Simulation summary

At the r2SCAN+D3(BJ) level, Ag2ZrCl6 in R-3 ((0001) in-plane biaxial strain of +2%) shows a wavenumber of the lowest-lying optical phonon at the Brillouin zone centre (negative if imaginary) of 28.43 cm⁻¹.

At the r2SCAN level, LaZn4In in Cmmm (using the LaCu4In cell parameters) shows a mean density of states in a window of roughly ±0.2 eV centred on EF of 0.244 states/eV per atom, an isotropically averaged Drude plasma energy of 4.257 eV and a product of resistivity and electron mean free path, averaged over directions of 20.97 10⁻¹⁶ Ω m².

According to r2SCAN+SOC, TaPd6Al in P4/mmm has a mean density of states in a window of roughly ±0.2 eV centred on EF of 0.149 states/eV per atom.

According to PET-OMat-S (machine-learned potential), CoPdZn10 in C2/m has a K0 of 97 GPa.